First-principles data

the carbon–vanadium neutral-atom pair in isolation (lowest electronic state found, the interaction energy over the bare nuclei's repulsion) was studied in scalar-relativistic r²SCAN (remark: not checked against measurements; r2SCAN's free V atom has a configuration that isn't the lowest in CCSD(T)), where its screening function (0.6 Å apart) equals 0.0570, its screening function (0.7 Å apart) equals 0.0362, its screening function (0.8 Å apart) equals 0.0224, its screening function (0.9 Å apart) equals 0.0136, its screening function (1 Å apart) equals 0.00758 and its screening function (1.1 Å apart) equals 0.00361.

A metal with a share of the trapped electrons at interstitial H (charge -1; with two electrons trapped on metals) in a-InZnO (In:Zn = 1:1) was studied in LAK ΔSCF on r²SCAN geometries (remark: not checked against measurements; a learned potential made the glass; most sites may ionize in a larger cell; some sites aren't minima in HSE06; most sites include a lasting rearrangement of the glass; most sites are probably less stable than at charge +1), where its scatter (1σ) of the core-level In 3d binding-energy shift (over 21 sites where that is In) equals 0.24 eV.

the reaction H2* → 2 H* on Ru(0001) precovered with 1.3 dmpd per nm² (1.59 nm² cell, dmpd: 2,4-dimethylpentadienyl) was studied in harmonic transition-state theory on RPBE//rev-vdW-DF2, where its log10 of the forward rate constant in s⁻¹ (200 °C) equals 11.8, its log10 of the forward rate constant in s⁻¹ (300 °C) equals 12.0, its log10 of the forward rate constant in s⁻¹ (400 °C) equals 12.1, its log10 of the backward rate constant in s⁻¹ (300 °C, per site at unit coverages) equals 8.0 and its log10 of the reaction probability per collision from the gas (300 °C, if the layer doesn't block it) equals -0.2.

an O vacancy near the interface of Hf0.5Zr0.5O2/SiO2 on Si(001) (3.7 Å into the amorphous Hf0.5Zr0.5O2 from interface 3, the second interface of SiO2 with Hf0.5Zr0.5O2, at a site bonded to 2 Hf + 1 Zr) was studied in HSE06 (remark: one site in one model), where its net spin moment (charge state +2) equals 0.00 μB and its shortest distance across the vacancy, Hf-Hf (charge state +2) equals 3.32 Å.

Within r²SCAN ΔSCF on r²SCAN+rVV10 geometries, a Mo atom (bonded to 6 F) of intact adsorbed MoF6 on bare W(110) (coverage 0.88 per nm²) (remark: its lab check passed, but had no case like this; partly dissociated, with a bond stretched by over 18%; its calibration, in a metal, may not carry over; at best metastable, as a reacted form is lower; about the mean of a spin-split line; less sure for a transition metal in a compound) is found to have a core-level Mo 3d5/2 binding energy (from the Fermi level, calibrated to one measured line) of 229.63 eV.

Within HSE06 on r²SCAN geometries, an O atom (bonded to 1 In, 1 Ga and 1 Zn; 2.69 Å from the defect) at interstitial H (charge +1; as a hydroxyl; nearest metals In at 2.5 Å, In at 2.6 Å, In at 2.7 Å, Zn at 2.9 Å and Ga at 3.2 Å) in low-density amorphous InGaZnO4 (4.75 g/cm³) (remark: such values missed their lab check; a learned potential made the glass) is found to have a quadrupole coupling C_Q of ¹⁷O of 5.67 MHz.

The reaction P-O + H2O → P-OH + H-O of one molecule with one P-O bond in borophosphosilicate glass with three B and two P to 14 Si (modelled as Si28B6P4O75) (at one 1.56 Å bond picked as typical, with the attacked P bonded to 4 O, and the leaving O to 1 P and 1 Si at an angle of 147° to the bond, before the molecule comes) was studied in r²SCAN+rVV10 (remark: the glass is a bond-switching model), where its Bader charge of the attacked P equals 3.77 e and its Bader charge of the leaving O equals -1.61 e.

yttrium-doped wurtzite Al0.75Sc0.25N (12.5% of cation sites) (stress-free, one quasi-random Al30Sc12Y6N48 cell, uniform polarization reversal through the layered hexagonal structure) was studied in r2SCAN (remark: the same calculation in r2SCAN+rVV10 missed its lab check; real films switch at far lower fields), where its intrinsic coercive field from the path's steepest slope (forward) equals 16.1 MV/cm and its intrinsic coercive field from the path's steepest slope (backward) equals 16.2 MV/cm.

NiAs-type IrSn (P63/mmc) (r2SCAN structure) was studied in LAK + Boltzmann transport with a constant relaxation time (remark: the same calculation in r2SCAN missed its lab check on Hall coefficients for a constant mean free path; a component's sign depends on the scattering that is assumed), where its ordinary weak-field Hall coefficient at 295 K (negative if electron-like) (field along a) equals -0.631 ×10⁻¹⁰ m³/C, its ordinary weak-field Hall coefficient at 295 K (negative if electron-like) (field along c) equals -0.587 ×10⁻¹⁰ m³/C and its ordinary weak-field Hall coefficient at 295 K (negative if electron-like) (averaged over directions) equals -0.616 ×10⁻¹⁰ m³/C.

a single-layer SnS sheet with the SnS-type lattice (at +4% biaxial strain, uniform polarization reversal at fixed lattice) was studied in r²SCAN+rVV10 (remark: not checked against measurements), where its switching barrier equals 155.55 meV per 4-atom cell.

Within r²SCAN+rVV10 with PBEsol's Born charges and ε∞, NaCl-type MgO with 2 Be substituted for Mg per 16 formula units (one quasi-random cell, (001) film clamped to the lattice of NbN, space group P1, pseudocubic axes a ≤ b, single domain at 0 K and fixed strain) (remark: not checked against measurements; r2SCAN+rVV10 misses the rise in permittivity seen in real (Be,Mg)O films) is found to have a permittivity between fields of ±1 MV/cm (normal to the film) of 7.29, a polarization induced by 1 MV/cm (normal to the film, in the stiffer sense) of 0.55 μC/cm² and an energy density stored at 1 MV/cm (normal to the film, in the stiffer sense) of 0.27 J/cm³.

the perovskite compound NdAlO3 (stress-free, space group Pnma, pseudocubic axes a ≤ b ≤ c) was studied in PBEsol (remark: not checked against measurements; functionals give different space groups), where its mean bond angle at the anions that join octahedra equals 162.8 degrees and its largest deviation of a cell angle from 90° equals 0.5 degrees.

Within r²SCAN+rVV10, an unsaturated bond on a Si atom bonded to three other Si atoms, close to the interface of HfSiO4 on Si(001) (0.5 Å into the Si from interface 2, the lower (001) face of Si against HfSiO4, total charge 0, reaction: Si• + H2 → Si-H + H) (remark: one path at one site in one model; the released atom ends up bonded, not free; an end point may not be fully relaxed; more than one step, with one saddle converged; the same calculation in HSE06 missed its lab check) is found to have a forward barrier of 1.02 eV.

XeF2(ads) on a-SiO2, OH site density 4.1 /nm² (coverage 0.69 per nm², reacted: split into XeF (on O) and F (on Si), 1 Xe-F bond opened) was studied in ωB97M-V//r²SCAN+rVV10 (remark: the same calculation in r2SCAN+rVV10 missed its lab check; one small patch, and a learned potential made the glass; the surface is metastable, as it has a lower form; other products may be lower), where its reactive adsorption energy from the gas (negative if exothermic) equals -1.03 eV.

As on O's site in beta-Ga2O3 (C2/m) (on the O site with 3 Ga neighbours at a mean 1.87 Å, net spin 1 μB at charge +2 and 0 μB at charge +1, in a metastable form at charge +2) was studied in HISS (remark: one charge is never the lowest (negative U); such values missed their lab check), where its emission width at 0 K (electron capture at charge +2) equals 0.58 eV.

gaseous Ga(Me-amd) (name: (N,N'-dimethylacetamidinato)gallium) was studied in PBE0-D3(BJ)//ωB97X-D3(BJ) (remark: not checked against measurements), where its vertical ionization energy equals 7.41 eV and its adiabatic ionization energy equals 7.20 eV.